Simulation summary

With PBEsol against the same mixture, we obtain for Na₃ThCl₇ (sodium thorium chloride) (P6₃mc, no. 186) (compare: mixture) an energy in PBEsol above the mixture of its competing phases of 32 meV per atom.

With PBEsol against the same mixture, we obtain for intermetallic SrCuBi (P6₃/mmc, no. 194) (compare: mixture) an energy in PBEsol above the mixture of its competing phases of 33 meV per atom.